Within RPBE, Si dangling bond with two N and one O back bonds near the Si(001)/Si4O5N2 interface (1.9 Å into the amorphous Si4O5N2 from interface 1, total charge 0, reaction: Si-H + NH3 → Si-NH2 + H2) (remark: one path at one site in one model; a route with other bond changes is lower; an end point may not be fully relaxed; more than one step, with one saddle converged; the path dips below its start; not checked against measurements) is found to have a forward energy barrier of 2.35 eV.
A vacancy of O next to interstitial H in α-Al2O3 (R-3c) (charge +1, C2 symmetry, local vibrational mode: the 3rd highest of 3) was studied in r²SCAN (remark: the H fills the vacancy), where its fraction of the mode's kinetic energy localized on the defect's H atom equals 0.92 and its tilt of the defect H atom's oscillation direction away from the c-axis equals 42 degrees.
Within rev-vdW-DF2, cyclo[CH(SiCl)CHCHCHCH](ads) on CoSi2(111), Si-terminated (remark: this method missed its lab check) is found to have an E_form using HCl, SiH4, CH4 and H2 gases as references of 3.92 eV.
Within RPBE on rescaled r²SCAN geometries, a suspended 0.62 nm diameter [001]-oriented nanowire of PtSi (Pnma) (Pt6Si6 per period, 12 atoms in total) (remark: not checked against measurements; partly reconstructed from the ideal cut) is found to have a per-atom excess energy E_exc vs. bulk (0 K) of 0.799 eV per atom and an energy relative to bulk, normalised to the nominal surface area (T = 0 K) of 1.29 J m⁻².